## Na2PdPtH6 (Fm-3m)
HSE06 hybrid DFT results
computed band gap: 0.00 eV

## Na3AlP2 (Ibam)
r2SCAN meta-GGA results
computed band gap: 1.88 eV

## La2Cu9Zn8 (R-3m)
r2SCAN meta-GGA results
computed band gap: 0.00 eV

## LaHfF7 (P21/m)
HSE06 hybrid DFT results
computed band gap: 9.20 eV